Simulation summary

Compound, Symmetry, Case, Functional, Average displacement of first-nearest-neighbor atoms away from the defect site [Å], Largest host-atom relaxation distance [Å]
Mg15Sb, P-6m2, "neutral Sb antisite on the Mg site (site 2 of 5), supercell of 48 atoms", r2SCAN, 0.019, 0.051
PbGeP2O8, C2/c, "neutral P antisite on the Ge site, supercell of 48 atoms", r2SCAN, -0.168, 0.329
Ti2PtPd, Cmmm, "neutral Ti monovacancy, supercell of 32 atoms", r2SCAN, -0.065, 0.245
ordered Hf0.8Zr0.2S1.6Te0.4, P3m1, "neutral Zr antisite on the Hf site (site 4 of 4), supercell of 45 atoms", r2SCAN+D3(BJ), 0.031, 0.032